Simulation summary

DFT (PBE) predicts that a neutral N vacancy in TaMoCN in P3m1 (36-atom cell, from the pure elements) has a formation energy of 2.78 eV.